| crystal | space group | case | method | remark | result |
|---|---|---|---|---|---|
| bare NiSi(010), in the setting Pnma, whose b is the shortest axis | - | C atom (in C3H10NSi; bonded to 3 H and Si; one of 3 alike) of reacted SiMe3(NHSiMe3) (split into C3H9Si (on Si) and C3H10NSi (on Si)), coverage 0.44 per nm² | r²SCAN ΔSCF on r²SCAN+rVV10 geometries | not checked against measurements; the thin slab distorts; the surface is metastable, as it has a lower form; other products may be lower | initial-state part of the C 1s shift (relative to C bonded to 3 H and Si in gaseous SiMe3(NHSiMe3), after adding the adsorbate-free surface's work function) 0.73 eV |
| reaction MoO2(acac)2* → MoO(acac)2* + O* on Mo(110) precovered with 9.1 CO per nm² | - | 1.75 nm² cell, acac: acetylacetonate | RPBE//rev-vdW-DF2 | the barrier may be too high, as the path starts above the reactants' lowest state | TS energy vs. gas-phase reactant 1.69 eV |
| Si–N bond cleavage by H3PO4 together with H3O⁺ in the silicon nitride cluster model Si(NHSiH3)(OH)2-NHSiH3 in aqueous solution | - | associative mechanism, 3 additional explicit waters, preformed etchant complex at 1 mol/L | ωB97M-V/C-PCM//B3LYP-D4 | this method missed its lab check; ωB97M-V's Si-N barriers are far below those from measured etch rates | maximum Gibbs energy rise from the reactants or any on- or off-path minimum to a later transition state at 25 °C 28.7 kJ mol⁻¹; log10 of the pseudo-first-order Eyring rate constant per bond in s⁻¹ at 25 °C and 1 mol/L preassociated etchant 7.8 |
| zinc-blende AlAs | - | tin incorporated on the aluminum sublattice, charge +1, atom: As with 3 Al at 2.47 Å and 1 Sn at 2.60 Å, 2.6 Å from the defect | r²SCAN | - | ground-state Bader charge of As -1.57 e; shift in the QTAIM atomic charge of As from its value in the defect-free crystal 0.42 e |
| polar orthorhombic ZrO2 | - | niobium incorporated on the zirconium sublattice | HSE06 | less sure for a partly filled d or f shell; a charge may not be stable; an unsure finite-size correction; the carriers may be the host's own; the host's gap may be too narrow; this method missed its lab check | (-4/-5) thermodynamic transition level above the valence band edge 5.38 eV; (-4/-5) thermodynamic transition level below the conduction band edge 0.15 eV |
| CH3CH2CH2CH* dissociation to CH3CH2CH2C* + H* at the (100) surface of rhodium | - | - | r²SCAN+rVV10//rev-vdW-DF2 | the same calculation in rev-vdW-DF2 missed its lab check | barrier height from the adsorbed reactant to the transition state 0.03 eV |
| ZrSi2 | Cmcm | Co on Zr's site | PBEsol on r²SCAN geometries | not checked against measurements | solution energy of Co relative to bulk Co and bulk Zr 2.95 eV |
| monoclinic HfO2, space group P21/c, with Ti substituted on 12.5% of the cation sublattice | - | epitaxially strained to the (001) plane of the polar phase at +2% biaxial strain, in its own lowest-energy orientation, single Hf28Ti4O64 SQS | HSE06 on r²SCAN+rVV10 geometries | not checked against measurements | highest occupied state relative to that of the polar Pca2_1 film (anion alignment) 0.13 eV; lowest unoccupied level relative to that of the polar Pca21 film, aligned at the anions 0.08 eV |
| 2H-MoS2 | - | hydrogen interstitial complexed with a molybdenum vacancy defect, 2H polytype, at the measured lattice, charge -3, Cs symmetry, local vibrational mode: the 2nd highest of 3, a bend or wag of H across its bond to S | GGA-PBEsol | the structure may be metastable in r2SCAN | ν_harm 644 1/cm |
| wurtzite GaN | P6_3mc, No. 186 | zinc incorporated on the gallium sublattice complexed with iron incorporated on the gallium sublattice, net spin moment: 4 μB for charge 0, 5 μB for charge -1, metastable defect configuration for charge 0 | DD-r²SCAN | such values missed their lab check | Franck–Condon relaxation energy in charge state 0 after a vertical transition from charge state -1 0.35 eV; Huang–Rhys factor in charge state 0, starting from the geometry of charge state -1 7.2; effective phonon energy ħΩ in charge state 0, along the 0/-1 configuration coordinate 36 meV; Franck–Condon relaxation energy in charge state -1 after a vertical transition from charge state 0 0.45 eV; Huang–Rhys factor in charge state -1, starting from the geometry of charge state 0 8.6; effective phonon energy ħΩ in charge state -1, along the 0/-1 configuration coordinate 43 meV |
| α-Al2O3 | R-3c | La on Al's site next to a vacancy of O, net spin 1 μB at charge -1 and 0 μB at charge -2 | DD-r²SCAN | the spin is unsure | (-1/-2) thermodynamic transition level above the valence band edge 9.20 eV; (-1/-2) thermodynamic transition level below the conduction band edge 0.95 eV |
| the aqueous cleavage of the Ge-Ge bond of GeH(OH)2-GeH3 (a cluster model of germanium) by F⁻ with NH4⁺ | - | 3 further explicit waters, etchant at 1 mol/L, its parts already together, direct path with no adduct | PBE0-D3(BJ)/SMD//B3LYP-D4 | this method missed its lab check | Gibbs free energy of association of the separated reactants into the reactant complex at 25 °C 15.4 kJ mol⁻¹; relative Gibbs free energy of TS1 (Ge-F bond making, Ge-Ge bond breaking, 25 °C, separated reactants = 0) 115.7 kJ mol⁻¹; Gibbs free energy of the intermediate (bond cleaved, new group on the central atom) relative to the separated reactants at 25 °C 107.2 kJ mol⁻¹; relative Gibbs energy of TS2 (hydrogen transfer, 25 °C, separated reactants as zero) 119.2 kJ mol⁻¹; Gibbs energy ΔG of the post-reactive complex relative to the reactants at infinite separation (25 °C) 33.3 kJ mol⁻¹ |
| Si-H scission by HF (aq., Si(SiH3)3-H cluster for Si) | - | no-adduct direct mechanism, +1 explicit H2O, 1 M etchant | ωB97M-V/SMD//B3LYP-D4 | this method missed its lab check | free energy of activation ΔG_act (25 °C, max. rise from reactants or any prior minimum) 153.4 kJ mol⁻¹; base-10 logarithm of the per-bond Eyring rate in s⁻¹ at 25 °C and an etchant concentration of 1 mol L⁻¹ -14.1; base-10 logarithm of the second-order rate constant per bond in L/(mol·s) from the Eyring equation at 25 °C and infinite dilution -14.1 |
| Ge–O scission by OH⁻(aq) in the Ge(OH)3-OSiH3 cluster representing the oxide of SiGe | - | explicit solvation by 4 further H2O, 1 mol dm⁻³ etchant, by an associative mechanism | LC-ωPBE-D3(BJ)/SMD//B3LYP-D4 | this method missed its lab check; in ωB97M-V/SMD it lies below a neighboring minimum, so is no barrier from that side | relative Gibbs energy of TS2 (hydrogen transfer, 25 °C, separated reactants as zero) 13.8 kJ mol⁻¹ |
| β-Ga2O3 | C2/m | Rh on Ga's site, charge +2, spin 1, on the Ga site with 6 O at a mean 2.00 Å, about Cs symmetry, nucleus: Rh with 6 O at 1.91 to 2.01 Å, part of the defect and with the most spin | r²SCAN on HSE06 geometries | - | integrated spin magnetization in the atom's Voronoi volume 0.995 electrons |
| gaseous Sc(NH2)(NEtMe)2 | - | name: amidobis(ethylmethylamido)scandium | binary-encounter-Bethe (BEB) theory on Hartree-Fock orbitals with an ωB97M-V threshold | not checked against measurements | peak total electron-impact ionisation cross-section 27.1 Å²; peak position of the electron-impact ionization cross section 76 eV |